We ran DFT-r2SCAN on the complex formed by a Ca-for-Ga substitution and a Cl-for-O substitution in beta-gallia (charge 0, Ga position with CN 6 and d(Ga–O) = 1.94–2.07 Å, plus O position with CN 3 and d(O–Ga) = 1.84–1.94 Å) and found that its Bader charge of O (one atom 3.4 Å from the defect's centre) is -1.32 e, its Bader charge of Ga (one atom 3.7 Å from the defect's centre) is 1.91 e, its Bader charge of O (mean over 2 atoms 3.8 Å from the defect's centre) is -1.29 e and its Bader charge of O (mean over 2 atoms 3.9 Å from the defect's centre) is -1.30 e. We ran DFT-r2SCAN on the complex formed by a La-for-Hf substitution and interstitial H in ordered Hf$_{0.5}$Zr$_{0.5}$O$_2$ (Pc) (polar orthorhombic phase, Hf and Zr in alternate (001) planes, charge 0, atom: O with 1 H at 0.98 Å, 1 Hf at 2.11 Å, 1 Zr at 2.28 Å and 1 La at 2.46 Å, 1.0 Å from the defect) and found that its Bader charge of O (ground state) is -1.36 e and its change in the Bader charge of O (from the perfect crystal) is -0.04 e.